DFT results

MACE-MPA-0 (machine-learned potential) gives RbK2Ag3C6 (rubidium potassium silver carbide) [#12] a volume of 25.7 Å³ per atom. vdW-DF2 predicts that Cu2HgSiS4 [#121] has a volume of 21.6 Å³ per atom. DFT (r2SCAN) predicts that the (11-20) surface plane of CaRu2O6 (calcium ruthenium oxide) [#162] (10.4 Å thick film) has an electron affinity of 5.08 eV. DFT (PBEsol) predicts that Fe6PdNi5 [Cmmm] has a calculated band gap of 0.00 eV. DFT (PBEsol) gives ordered Mg0.25Hg0.75Te [#160] a calculated gap between filled and empty levels of 0.000 eV. hybrid DFT (HSE06) predicts that the (10-10) surface plane of Ta2NbP3 (tantalum niobium phosphide) [#155] (9.9 Å thick film) (remark: doubtful: it includes the strain energy of another functional's geometry) has a surface energy of 2.79 J/m². SevenNet-l3i5 (machine-learned potential) predicts that TaIr8 intermetallic [#139] has an elastic constant C44 of 156.6 GPa, a Poisson's ratio (Hill average) of 0.346, a longitudinal speed of sound in a polycrystal of 4.753 km/s, a transverse speed of sound in a polycrystal of 2.308 km/s and an elastic Debye temperature of 314.6 K. DSH predicts that La2Cd2PSbO2 [#99] has a calculated widest gap near the Fermi level of 1.442 eV and a calculated gap between filled and empty levels of 1.442 eV. DFT (r2SCAN) gives a neutral H interstitial in InGa2As2Sb [Cm] (36-atom cell, from the pure elements) a formation energy of 1.67 eV. rev-vdW-DF2 predicts that BaAuZn2Ga intermetallic [#107] has a density of states within about 0.4 eV of the Fermi level of 0.498 states/eV per atom. DFT (r2SCAN) predicts that TiAuAl intermetallic [#63] has a lattice constant a of 4.420 Å, a lattice constant b of 7.652 Å, a lattice constant c of 5.753 Å, a density of 9.279 g/cm³, a mean distance to the nearest neighbour of 2.660 Å and a mean distance from Al to its 11 nearest neighbours of 2.816 Å. hybrid DFT (HSE06) gives the (110) surface plane of RhPd8 intermetallic [#139] (11.6 Å thick film) a density of states within about 0.2 eV of the Fermi level of 1.028 states/eV per atom. PET-OMat-S (machine-learned potential) predicts that Co substituting for Fe (4-fold site) in Fe3B2 [P4/mbm] (1 in 24) has a substitution energy of 0.02 eV. MACE-MPA-0 (machine-learned potential) predicts that the point defect Fe_Pd^{0} (next to 4 Co, 4 Fe and 4 Pd) in Fe2Co3Pd3 intermetallic [#115] (32-atom supercell, referenced to the pure elements) has a formation energy of 0.37 eV. optB88-vdW gives the (001) surface plane of Ti3Cu2Al4 intermetallic [#12] (6.8 Å thick film) (remark: doubtful: it includes the strain energy of another functional's geometry) a surface energy of 1.72 J/m². hybrid DFT (HSE06) gives ordered Zr0.5Ti0.5Zn2 [#216] a density of states within about 0.4 eV of the Fermi level of 0.313 states/eV per atom, a spin polarisation near the Fermi level of 1.73 % and a largest spin moment on one atom of 1.631 μB. HISS predicts that a (100) surface slab of KGeF3 (around 14 Å in thickness, indices relative to the ordered structure's axes) has a calculated smallest direct gap of 4.935 eV. v2-sregTM predicts that the point defect As_P (site 1 of 3) in Ca2Ir3RhP4 (calcium iridium rhodium phosphide) [#21] (substitution level 1/12) has a density of states within about 0.4 eV of the Fermi level of 0.440 states/eV per atom. rMS-RPBEl gives the (100) surface of LiCaBi [Pnma] (7.7 Å film) (remark: doubtful: it includes the strain energy of another functional's geometry) a surface energy of 0.73 J/m². DFT (PBEsol) predicts that TiO (titanium oxide) [#6] has a density of states within about 0.4 eV of the Fermi level of 0.299 states/eV per atom. DFT (PBEsol) predicts that the (110) surface plane of TiNb intermetallic [#129] (9.2 Å thick film) has a work function of 4.61 eV. DFT (PBEsol) predicts that the (001) surface plane of Ti2NbPd8 intermetallic [#12] (6.0 Å thick film) has a work function of 4.19 eV. r2SCAN+D3(BJ) gives the point defect I_Se (6-fold site) in Sb2Se2Te [#160] (substitution level 1/14) a substitution energy of 0.71 eV. DFT (PBEsol) predicts that the (0001) surface plane of Mg3Bi2 intermetallic [#167] (8.6 Å thick film) has an electron affinity of 3.58 eV.